the gas-phase dissociative electron attachment e⁻ + Ge(OAc)2 → Ge(OAc)⁻ (rearranged) + OAc by PBE0-D3(BJ)//ωB97X-D3(BJ) (remark: not checked against measurements) => thermodynamic energy threshold E_thr at 0 K 3.18 eV
cubic In₂O₃, W on the In site (W_In), in its lowest form at each charge by DFT (r2SCAN) (remark: not checked against measurements) => relaxation volume at charge +3, Fermi level at the top of the valence band 1.3 Å^3, defect relaxation volume in charge state +3 at E_F = E_CBM 17.5 Å^3, min. slope of formation energy vs. (001) biaxial tensile strain across orientational variants of the defect, q = +3, E_F = VBM -26 meV/%, max. slope of formation energy vs. (001) biaxial tensile strain across orientational variants of the defect, q = +3, E_F = VBM -8 meV/%, strain derivative of the defect formation energy for uniaxial stress along [110] (tensile strain positive), charge state +3, E_F at the VBM, minimum over defect orientations -11 meV/%, maximum strain derivative of the defect formation energy over orientations, uniaxial tension along [110], charge state +3, Fermi level at the VBM -3 meV/%
gas-phase dissociative electron attachment e⁻ + Nb(NEt2)3 → Nb(NEt2)2⁻ + NEt2 by PBE0-D3(BJ)//ωB97X-D3(BJ) (remark: not checked against measurements) => thermodynamic energy threshold E_thr at 0 K 3.01 eV
isolated system of one neutral yttrium atom and one neutral lutetium atom, lowest electronic state found, positive if the Lu end is positive by scalar-relativistic r2SCAN => dipole at 0.8 Å internuclear separation -1.60 D, dipole at 0.9 Å internuclear separation -1.29 D, dipole at 1 Å internuclear separation 0.03 D, dipole at 1.1 Å internuclear separation -0.16 D, dipole at 1.2 Å internuclear separation -0.40 D, dipole at 1.3 Å internuclear separation -0.53 D
the reaction Al(N(CH3)2)2(iPr-amd)* → Al(N(CH3)2)2* + iPr-amd* on Al/Ni-terminated NiAl(110), iPr-amd: N,N'-diisopropylacetamidinate by harmonic transition-state theory on r2SCAN+rVV10//rev-vdW-DF2 (remark: the same calculation in rev-vdW-DF2 missed its lab check on barriers; the barrier may be too low, as DFT didn't follow the whole path) => log10 of the forward rate constant in s⁻¹ at 200 °C 5.7, log10 of the forward rate constant in s⁻¹ at 300 °C 6.8, log10 of the forward rate constant in s⁻¹ at 400 °C 7.6, base-10 logarithm of the per-site reverse rate constant in s⁻¹ at 300 °C and unit coverages 4.4, log10 of the reactive sticking coefficient at 300 °C 0.0
IrF₄* on Ir(211) by detailed balance with unit sticking on optB88-vdW//rev-vdW-DF2 (remark: the same calculation in rev-vdW-DF2 missed its lab check on binding energies; some starts fell apart, so it may be short-lived) => lg(k_des/s⁻¹) at T = 200 °C -18.3, lg(k_des/s⁻¹) at T = 300 °C -12.2, lg(k_des/s⁻¹) at T = 400 °C -7.9
NH₂⁺ + Co + 2e⁻ fragmentation channel of gas-phase Co(NH₂) under electron ionization by ωB97M-V//ωB97X-D3(BJ) (remark: not checked against measurements; spin-contaminated) => thermodynamic energy threshold E_thr at 0 K 14.10 eV
isolated system of one neutral nickel atom and one neutral indium atom, lowest electronic state found by scalar-relativistic r2SCAN => ΔE from the lowest to the next-lowest electronic configuration found at R = 1.8 Å 0.65 eV, ΔE from the lowest to the next-lowest electronic configuration found at R = 2 Å 0.01 eV, ΔE from the lowest to the next-lowest electronic configuration found at R = 2.2 Å 0.43 eV
interstitial H near the SiO₂/Si₀.₇₅Ge₀.₂₅(001) interface, with the Si₀.₇₅Ge₀.₂₅ strained to Si, 6.8 Å into the Si0.75Ge0.25 from interface 2, bonded to 1 Ge + 1 Si at charge +1, bonded to 1 Si at charge -1 by hybrid DFT (HSE06) (remark: one site in one model) => net spin moment, q = +1 0.00 Bohr magnetons, nearest-neighbor distance of the H atom, to Si, charge state +1 1.562 Å, q_IAO(H), charge state +1 -0.12 e
monoclinic HfO2 (P21/c), vacancy of O, on the O site with 4 Hf neighbours at a mean 2.20 Å, net spin 1 μB at charge +1 and 0 μB at charge 0, in a metastable form at charge +1 by HISS (remark: the host also self-traps holes; such values missed their lab check) => vertical emission energy for radiative hole capture at charge state 0 3.25 eV, vertical hole photoionization energy of the defect in charge state +1 5.38 eV
isolated system of one neutral chlorine atom and one neutral bromine atom, lowest electronic state found, classical scattering by the repulsive part of the potential, by centre-of-mass energy by scalar-relativistic CCSD(T) (remark: not checked against measurements) => MTCS at 100 eV 3.90 Å², MTCS at 300 eV 2.31 Å², MTCS at 1000 eV 1.11 Å²
tetragonal ordered Ge₀.₂₅Si₀.₇₅ (P-4m2, No. 115), Au in an interstitial position (Auᵢ), an ordered alloy by DD-RSH-CAM (remark: a lower state may be missing; a charge may not be stable; this method missed its lab check) => lower end of the stable charge-state range -1 e
bare Ru(0001), reaction [C5H14NSi]* + HfCp2Cl2 → Cl* + [C5H14NSi]Hf(C5H5)2Cl* (HfCp2Cl2 = dichlorobis(cyclopentadienyl)hafnium) at a full inhibitor layer of (dimethylamino)trimethylsilane (bound by SiMe3(NMe2) → SiC5H14N* + ½ H2; 1.9 per nm²), 1.57 nm² cell, gas at 10 Pa by transition-state theory on optB88-vdW//r2SCAN+rVV10 (remark: not checked against measurements; an unconfirmed saddle; the product can fall back, so it assumes a further step that takes 1 s; with estimated vibrations) => common logarithm of the net per-site reaction rate in s⁻¹ at 150 °C, competition from other reactions ignored -12.7, common logarithm of the net per-site reaction rate in s⁻¹ at 250 °C, competition from other reactions ignored -13.0, common logarithm of the net per-site reaction rate in s⁻¹ at 350 °C, competition from other reactions ignored -13.2
hydrogenated amorphous silicon carbonitride (SiCN:H) with 21% H (modelled as Si46N32C26H28), reaction Si-C + NH3 → Si-NH2 + H-C of one molecule with one Si-C bond, at one 1.91 Å bond picked for a low product, with the attacked Si bonded to 2 N and 2 C, and the leaving C to 1 H and 3 Si at angles of 84°, 114° and 122° to the bond by rev-vdW-DF2 on r2SCAN+rVV10 geometries (remark: the same calculation in r2SCAN+rVV10 missed its lab check on reaction energies; the glass is a bond-switching model; this glass's gap and easiest reactions may be those of defects) => reaction energy relative to the gas-phase molecule and the pristine glass (negative = exothermic) -0.93 eV
thermal ALD of NiSi on Ni/Si-terminated NiSi(111) from Ni(Me-amd)2, then SiH3Cl, doses: 10 Pa for 2 s then 100 Pa for 10 s, with 5 s purges, Me-amd: N,N'-dimethylacetamidinate by a mean-field microkinetic model on rev-vdW-DF2 (worse than guessing on published processes) (remark: this model missed its lab check; growth from the precursor alone may be false; the precursor already loosens a ligand as it lands; the model has no sink for the precursor's carbon, so any that stays limits growth; by-products leave only because the model's crowding weakens their binding; unlimited, CVD-like growth from an endless supply of gas, off the film's composition, with solid C favoured) => net GPC (Ni, 200 °C) 3.5 atoms/nm², net GPC (Si, 200 °C) 0.00 atoms/nm², net GPC (Ni, 300 °C) 410 atoms/nm², net GPC (Si, 300 °C) 0.013 atoms/nm², net GPC (Ni, 400 °C) 2600 atoms/nm², net GPC (Si, 400 °C) 0.13 atoms/nm²
clean RuAl(110) surface, C atom (in C14H17Ru; bonded to H, 2 C and Ru; one of 4 alike) of reacted Ru(EtCp)2 (split into C14H17Ru (on Al and Ru) and H (on Ru)), coverage 1.00 per nm² by PBEsol ΔSCF on r2SCAN+rVV10 geometries (remark: not checked against measurements; other products may be lower) => E_B(C 1s) + Φ(adsorbate-free surface) − E_B(C 1s of C bonded to H, 2 C and Ru in gaseous Ru(EtCp)2, heavy neighbors at 1.43, 1.43 and 2.18 Å) -0.87 eV
2H-MoS₂, Ca on the Mo site (Ca_Mo), with the pure elements as reservoirs by hybrid DFT (HSE06) (remark: a hybrid suits this metal reservoir poorly; not checked against measurements) => formation energy with the Fermi level at midgap 2.89 eV, favoured charge state with the Fermi energy at the middle of the band gap -1 e, formation energy E_f of the defect with charge 0 for a Fermi level at the top of the valence band 3.49 eV, formation energy E_f of the defect with charge -1 for a Fermi level at the top of the valence band 3.62 eV, formation energy E_f of the defect with charge -2 for a Fermi level at the top of the valence band 4.41 eV
wurtzite AlN with Mg on 25% of the cation sites and Ta on 12.5% of the cation sites, (0001) film at -2% biaxial strain, one quasi-random Al30Mg12Ta6N48 cell, uniform polarization reversal through the layered hexagonal structure by DFT (LDA) (remark: the same calculation in r2SCAN+rVV10 missed its lab check; real films switch at far lower fields) => forward-switching intrinsic E_c, from the steepest gradient of the energy–polarization path 30.2 MV/cm, intrinsic E_c from the steepest slope of the path (backward) 28.5 MV/cm
amorphous-phase InGaZnO₄, O atom (bonded to 2 Ga and 2 Zn; 4.00 Å from the defect) at an O vacancy holding one H (charge -1; as H on metal; the missing O was bonded to 2 In, 1 Ga and 1 Zn; nearest metals Zn at 1.6 Å, Ga at 2.2 Å, In at 2.4 Å, Ga at 3.1 Å and In at 3.3 Å) by LAK on r2SCAN geometries (remark: such values missed their lab check; a learned potential made the glass; metals trap two of the electrons, and in HSE06 such forms are almost never as stable as charge +1) => NQCC C_Q for ¹⁷O -1.68 MHz
zircon-type ZrSiO₄, F on the O site (F_O), with the pure elements as reservoirs by hybrid DFT (HSE06) (remark: not checked against measurements) => formation energy with the Fermi level at midgap -0.07 eV, favoured charge state with the Fermi energy at the middle of the band gap 1 e, formation energy E_f of the defect with charge +1 for a Fermi level at the top of the valence band -3.29 eV, formation energy E_f of the defect with charge -1 for a Fermi level at the top of the valence band 7.57 eV
(Zn, Sn)-codoped w-AlN with Zn on 8.33% and Sn on 8.33% of cation sites, stress-free, one quasi-random Al40Zn4Sn4N48 cell by DFT-PBEsol => basal-plane static dielectric constant at fixed strain 9.02, ε_zz (static, z ∥ c) at constant strain 11.01
gaseous tetramethoxotitanium (Ti(OMe)4), Ti atom (bonded to 4 O), isolated molecule by HSE06 ΔSCF on r2SCAN+rVV10 geometries (remark: less sure for a transition metal in a compound) => Ti 2p3/2 core-level shift with respect to Ti bound to 4 Cl atoms in gaseous TiCl₄ -2.13 eV
hexagonal Ge (P6₃/mmc, No. 194), interstitial He at the I3 (T2) stacking fault on (0001), charge 0 by r2SCAN (VASP) (remark: not checked against measurements) => E_seg at the lowest-energy site in or beside the fault (negative means bound) -0.006 eV
the reaction SiClF3* → SiClF2* + F* on Si-terminated hexagonal MoSi2(10-11) by rev-vdW-DF2 => Si-F bond length in the transition state (breaking bond) 1.73 Å, rigid-slab imaginary frequency at the first-order saddle point, given as a positive number 105 cm⁻¹, total net Bader charge of the adsorbed species in the TS geometry -0.40 e, ZPE(TS) − ZPE(reactant state) -0.04 eV
reaction Ni(iPr-amd)2(g) + Si2H6(g) → NiSi2(s) + 2 CH3CH(CH3)NC(CH3)NC(CH3)CH3(g) + 4 H2(g), iPr-amd: N,N'-diisopropylacetamidinate by optB88-vdW//rev-vdW-DF2 (remark: this method missed its lab check, putting depositions too far uphill) => ΔE_elec of reaction -0.37 eV, Gibbs free energy of reaction at 200 °C and 1 bar partial pressure of each gas -3.38 eV, Gibbs free energy of reaction at 300 °C and 1 bar partial pressure of each gas -3.92 eV, Gibbs free energy of reaction at 400 °C and 1 bar partial pressure of each gas -4.46 eV
polar Pca2₁ phase of Hf₀.₅Zr₀.₅O₂ with 18.8 cat.% Tm and compensating vacancies on 4.69% of O sites, stress-free, one quasi-random Hf13Zr13Tm6O61 cell, single domain, axis 1 the long one and 3 along the polarization as counted from fluorite by DFT (r2SCAN) (remark: not checked against measurements; the polar phase is strongly distorted) => elastic constant C11 345 GPa, elastic constant C22 383 GPa, elastic constant C33 384 GPa, elastic constant C23 132 GPa, elastic constant C13 113 GPa, elastic constant C12 132 GPa
step in which adsorbed Si₂H₆ and adsorbed Cl react to give adsorbed SiH₃SiH₂ and adsorbed HCl on Cu(111) by harmonic transition-state theory on r2SCAN+rVV10//rev-vdW-DF2 (remark: the same calculation in rev-vdW-DF2 missed its lab check on barriers) => base-10 logarithm of the per-site reverse rate constant in s⁻¹ at 300 °C and unit coverages 11.8
H scission step SiHOC(CH₃)(CHC(CH₃)(O))* → SiOC(CH₃)(CHC(CH₃)(O))* + H* on the (111) facet of Mo by harmonic transition-state theory on r2SCAN+rVV10//rev-vdW-DF2 (remark: the same calculation in rev-vdW-DF2 missed its lab check on barriers; the barrier may be far too high, as the path may not begin at the reactant's lowest pose) => log10 of the forward rate constant in s⁻¹ at 200 °C 10.9, log10 of the forward rate constant in s⁻¹ at 300 °C 11.4, log10 of the forward rate constant in s⁻¹ at 400 °C 11.7, base-10 logarithm of the per-site reverse rate constant in s⁻¹ at 300 °C and unit coverages 8.5
amorphous In-Ga-Zn oxide (In:Ga:Zn = 3:1:2), O atom (bonded to 3 In and 1 Zn at 1.96 to 2.18 Å), defect-free, quenched sample 6 by r2SCAN with semicore states (remark: such values missed their lab check; a learned potential made the glass) => NQCC C_Q for ¹⁷O -0.91 MHz
reaction Ti(N(CH3)2)2(NH3)Cl* → Ti(N(CH3)2)2(NH3)* + Cl* on N/Ti-terminated TiN(100) by optB88-vdW//rev-vdW-DF2 (remark: this method puts whole depositions too far uphill) => ΔE_r (each adsorbed species calculated separately) 0.73 eV
Cl on O's site in amorphous In-Ga-Zn oxide (In:Ga:Zn = 2:1:2), Fermi level at the conduction band minimum, against ½Cl2 and ½O2 by HISS (remark: a learned potential made the glass; not checked against measurements; some of its traps are shallow in r2SCAN, and may ionise in a larger cell) => standard deviation of the formation energy over sites, charge state -1 1.5 eV
amorphous indium zinc oxide with an atomic In:Zn ratio of 1:2, O atom (bonded to 1 In and 3 Zn at 1.94 to 2.14 Å) (the higher in coupling of 2 such), defect-free, quenched sample 2 by HSE06 on r2SCAN geometries (remark: such values missed their lab check; a learned potential made the glass) => NQCC C_Q for ¹⁷O 3.26 MHz